Computed values

MgHg3S2Te2 in Pm, +1.6% biaxial strain in the (001) plane, other dimensions held
functional: SevenNet-l3i5 (machine-learned potential)
energy relative to the unstrained structure: 4.136 meV/atom
mean in-plane stress (negative in compression): 1.287 GPa

rhombohedral ordered CaS<sub>0.5</sub>Se<sub>0.5</sub> in R-3m, [0001] axis strained uniaxially by -0.75%
functional: r2SCAN
energy relative to the unstrained structure: 0.394 meV/atom
tension-positive uniaxial stress: -0.611 GPa

monoclinic Mg<sub>3</sub>CdS<sub>2</sub>Te<sub>2</sub> in Pm, biaxial ε<sub>∥</sub> = +0.75%, (001) plane
functional: PET-MAD-S 1.6 (machine-learned potential)
energy relative to the unstrained structure: 0.853 meV/atom
mean in-plane stress (negative in compression): 0.612 GPa

orthorhombic ordered Sn<sub>0.5</sub>Ge<sub>0.4</sub>Si<sub>0.1</sub> in Imm2, shear strain of +2.25% between the [001] and [100] directions
functional: HSE06
energy relative to the unstrained structure: 2.020 meV/atom
shear component of the stress tensor: 1.008 GPa

orthorhombic TlLiNa<sub>2</sub>I<sub>4</sub> in Cmmm, biaxial ε<sub>∥</sub> = -0.5%, (010) plane
functional: PET-MAD-S 1.6 (machine-learned potential)
energy relative to the unstrained structure: 0.224 meV/atom
mean in-plane stress (negative in compression): -0.210 GPa

rhombohedral GeSb<sub>2</sub>Se<sub>4</sub> in R-3m, [0001] axis strained uniaxially by -2.25%
functional: LDA
energy relative to the unstrained structure: 2.093 meV/atom
tension-positive uniaxial stress: -1.248 GPa

tetragonal AlSr<sub>2</sub>O<sub>3</sub>H in I4mm, biaxial ε<sub>∥</sub> = -3%, (110) plane
functional: r2SCAN
remark: doubtful: two programs disagree under PBEsol
energy relative to the unstrained structure: 19.69 meV/atom

rhombohedral PtAg<sub>2</sub>F<sub>6</sub> in R-3, shear strain of +1.5% between the [1-100] and [0001] directions
functional: r2SCAN
energy relative to the unstrained structure: 0.103 meV/atom
shear component of the stress tensor: 0.155 GPa

trigonal AlSiP in P3m1, -4.5% strain along the [0001] axis, no transverse cell relaxation
functional: r2SCAN
energy relative to the unstrained structure: 25.84 meV/atom
tension-positive uniaxial stress: -9.131 GPa

trigonal InSc<sub>2</sub>N<sub>3</sub> in P-3m1, [0001] axis strained uniaxially by -0.5%
functional: LDA
energy relative to the unstrained structure: 0.380 meV/atom
tension-positive uniaxial stress: -1.796 GPa

tetragonal ZrHfN<sub>2</sub>O in I4mm, +1.5% strain along the [110] axis, no transverse cell relaxation
functional: MACE-MPA-0 (machine-learned potential)
energy relative to the unstrained structure: 3.038 meV/atom
tension-positive uniaxial stress: 3.613 GPa

BeSe in P42/mnm, +2% uniaxial strain along [001]
functional: SCAN
energy relative to the unstrained structure: 3.120 meV/atom
tension-positive uniaxial stress: 2.777 GPa

monoclinic ZnHgSeS in Cc, [010] axis strained uniaxially by +2.4%
functional: r2SCAN
energy relative to the unstrained structure: 2.649 meV/atom
tension-positive uniaxial stress: 1.470 GPa

GaGeO3 in P-31m, -1.2% uniaxial strain along [11-20]
functional: PBEsol
energy relative to the unstrained structure: 1.184 meV/atom
tension-positive uniaxial stress: -2.508 GPa

ScInW2N6 in Pm, -3% biaxial strain in the (100) plane, other dimensions held
functional: PBEsol
energy relative to the unstrained structure: 25.93 meV/atom
mean in-plane stress (negative in compression): -10.41 GPa

triclinic ordered AgTe<sub>0.25</sub>S<sub>1.75</sub> in P1, biaxial ε<sub>∥</sub> = +2.4%, (001) plane
functional: PET-OMat-S (machine-learned potential)
energy relative to the unstrained structure: 3.700 meV/atom
mean in-plane stress (negative in compression): 1.060 GPa